DFT results

* Au10ZnAgSb2 (I4/mmm, No. 139): r2SCAN meta-GGA formation energy 0.0 eV per atom
* MgLa2Zn4Si3 (P-4m2): MACE-MPA-0 (machine-learned potential) formation energy -0.4 eV per atom
* Si4C3Sn (R3m): PET-OMat-S (machine-learned potential) formation energy 0.3 eV per atom
* LaZnGa3 (P21/m): HSE06 hybrid DFT (remark: doubtful: it includes the strain energy of another functional's geometry) formation energy -0.5 eV per atom
* Mo3GaB3 (Imm2, No. 44): GGA-PBEsol formation energy -0.3 eV per atom
* Sr2Pd4CuGa3 (P-4m2, No. 115): HSE06 hybrid DFT (remark: doubtful: it includes the strain energy of another functional's geometry) formation energy -0.7 eV per atom
* TiCu2F8 (P-3m1): SevenNet-0 (machine-learned potential) formation energy -2.2 eV per atom
* Zr4Sn2CN (P-3m1): GGA-PBEsol formation energy -1.1 eV per atom
* Hf2ZrTiO2 (C2/m, No. 12): LAK (remark: doubtful: it includes the strain energy of another functional's geometry) formation energy -1.9 eV per atom
* NbMo2Pt (Ama2, No. 40): HSE06 hybrid DFT (remark: doubtful: it includes the strain energy of another functional's geometry) formation energy -0.2 eV per atom
* MgVO3 (Cmcm, No. 63): DFT-LDA (remark: doubtful: it includes the strain energy of another functional's geometry) formation energy -2.7 eV per atom
* Hg2Zn2S3Se (Cm, No. 8): MACE-MPA-0 (machine-learned potential) formation energy -0.4 eV per atom
* Nb2WMo2S10 (Cm, No. 8): PET-MAD-S 1.6 (machine-learned potential) (remark: doubtful: it includes the strain energy of another functional's geometry) formation energy -1.1 eV per atom
* Cs2Fe4Sb3P (Amm2, No. 38): TM (remark: doubtful: it includes the strain energy of another functional's geometry) formation energy -0.1 eV per atom
* CoGa2Al6 (Immm, No. 71): OFR2 (remark: doubtful: it includes the strain energy of another functional's geometry) formation energy -0.2 eV per atom
* TiVO4 (C222_1, No. 20): WC (remark: doubtful: it includes the strain energy of another functional's geometry) formation energy -2.8 eV per atom
* Cs2SiH6 (Fm-3m): HSE06 hybrid DFT formation energy -0.2 eV per atom
* Ba2CaScTi2O9 (P-3m1, No. 164): GGA-PBEsol formation energy -3.1 eV per atom
* In2Ga3P4As (Imm2, No. 44): PET-OMAD-S (machine-learned potential) formation energy -0.3 eV per atom
* CoTeMoO6 (P2_12_12, No. 18): HSE06 hybrid DFT (remark: not the ground state; doubtful: it includes the strain energy of another functional's geometry) formation energy -1.5 eV per atom
* BaPtGa3 (I4mm, No. 107): r2SCAN-L (remark: doubtful: it includes the strain energy of another functional's geometry) formation energy -0.7 eV per atom
* MnFeNi6 (P4/mmm, No. 123): MS1 (remark: doubtful: it includes the strain energy of another functional's geometry) formation energy -0.2 eV per atom
* TiAuCuIn (F-43m, No. 216): MACE-MPA-0 (machine-learned potential) formation energy -0.2 eV per atom
* Cu2SiSSe2 (Cmc2_1, No. 36): GGA-PBEsol formation energy -0.3 eV per atom
* Os2O2Br3Cl (C2, No. 5): rev-vdW-DF2 formation energy -0.7 eV per atom
* LiAgCu16 (C2/m, No. 12): r2SCAN+SOC (remark: doubtful: it includes the strain energy of another functional's geometry) formation energy 0.0 eV per atom
* Hf2ZrRu9C3 (P-3m1, No. 164): r2SCAN meta-GGA formation energy -0.4 eV per atom
* KNa2YBr3Cl3 (P1, No. 1): PET-MAD-S 1.6 (machine-learned potential) formation energy -2.2 eV per atom
* AlIn2GaP3Sb (Pm, No. 6): GGA-PBEsol formation energy -0.2 eV per atom
* Ni5GaSe2 (I4/mmm, No. 139): HSE06 hybrid DFT (remark: doubtful: it includes the strain energy of another functional's geometry) formation energy -0.4 eV per atom
* ScZr5N6 (C2/m, No. 12): GGA-PBEsol formation energy -2.0 eV per atom
* Rb3RhF6 (P-3m1, No. 164): GGA-PBEsol formation energy -2.3 eV per atom